compound, symmetry, case, method, theoretical electronic band gap [eV]
rhombohedral PtRaCl6, R-3m, +1.5% biaxial strain in the (0001) plane, MN12-SX, 3.35
trigonal Al4Ga4N5As3, P3m1, -, hybrid DFT (HSE06), 0.00